(001) In$_{2}$Ba$_{4}$O surface in I4$_{1}$/amd, No. 141, slab thickness = 7.6 Å by PBEsol => mean density of states in a window of roughly ±0.2 eV centred on E$_{F}$ 0.931 states/eV per atom
IrB (iridium monoboride) in P4/nmm, No. 129, (100) surface, slab thickness = 4.3 Å by HISS (remark: doubtful) => mean density of states in a window of roughly ±0.2 eV centred on E$_{F}$ 0.384 states/eV per atom
BaPtAuBiSb in P21/m, (010) surface, 9.6 Å film by v2-sregTM => mean density of states in a window of roughly ±0.2 eV centred on E$_{F}$ 0.414 states/eV per atom
RuCo4Al5 in P4/mmm by r2SCAN+rVV10 => mean density of states in a window of roughly ±0.2 eV centred on E$_{F}$ 0.300 states/eV per atom
(110) MoTa$_{2}$N$_{3}$ surface in Pmc2$_{1}$, No. 26, slab thickness = 8.2 Å by r2SCAN+SOC => mean density of states in a window of roughly ±0.2 eV centred on E$_{F}$ 0.360 states/eV per atom
(100) Rh$_{2}$HfY$_{2}$ surface in P4/mbm, No. 127, slab thickness = 10.4 Å by vdW-DF-cx => mean density of states in a window of roughly ±0.2 eV centred on E$_{F}$ 0.994 states/eV per atom
ZrTiGe in P-62m by HLE17 => mean density of states in a window of roughly ±0.2 eV centred on E$_{F}$ 0.823 states/eV per atom
GaPd$_{2}$LaGe in P4/nmm, No. 129 by r²SCAN => mean density of states in a window of roughly ±0.2 eV centred on E$_{F}$ 0.610 states/eV per atom
Au3Ag6In2 in C2/m, (100) surface, 8.7 Å film by HSE06 (remark: doubtful) => mean density of states in a window of roughly ±0.2 eV centred on E$_{F}$ 0.214 states/eV per atom
Sc2NiAg in P4/mmm by PBEsol => mean density of states in a window of roughly ±0.2 eV centred on E$_{F}$ 0.736 states/eV per atom, average Fermi velocity 4.826 10⁵ m/s
(010) AuPdCs$_{2}$O$_{4}$ surface in Amm2, No. 38, slab thickness = 13.0 Å by r2SCAN+D3(BJ) => mean density of states in a window of roughly ±0.2 eV centred on E$_{F}$ 0.727 states/eV per atom
(101) Ni$_{2}$Rh$_{4}$Ti$_{2}$B surface in I4/mmm, No. 139, slab thickness = 17.7 Å by HSE06 => mean density of states in a window of roughly ±0.2 eV centred on E$_{F}$ 0.582 states/eV per atom
TbMg$_{3}$ in Fm$\bar{3}$m, No. 225 by PBEsol+SOC (remark: doubtful) => mean density of states in a window of roughly ±0.2 eV centred on E$_{F}$ 2.233 states/eV per atom
CaIrGa4 in Pmma, (001) surface, 6.9 Å film by HSE06 => mean density of states in a window of roughly ±0.2 eV centred on E$_{F}$ 0.712 states/eV per atom
Pd8Si2P in C2/m, (110) surface, 3.9 Å film by r²SCAN => mean density of states in a window of roughly ±0.2 eV centred on E$_{F}$ 0.491 states/eV per atom
(10$\bar{1}$0) GaAu$_{2}$Y$_{3}$Mg$_{3}$ surface in P$\bar{6}$2m, No. 189, slab thickness = 13.1 Å by PBEsol => mean density of states in a window of roughly ±0.2 eV centred on E$_{F}$ 0.737 states/eV per atom